Simulation summary

We ran PBEsol on trigonal MgMn$_2$Te$_3$ [No. 164] (remark: doubtful: it includes the strain energy of another functional's geometry) and found that its heat of formation is -0.24 eV/atom.
When tetragonal Sn$_2$FeNbO$_6$ [No. 123] is calculated with PBEsol, the heat of formation is -1.69 eV/atom.